* WMn2Si (space group Ama2): hybrid DFT (HSE06) (remark: doubtful: a missing or small moment may come from starting with too little spin, or none) energy of mixing from Mn3Si and W3Si in the Pm-3n structure 775.2 meV/atom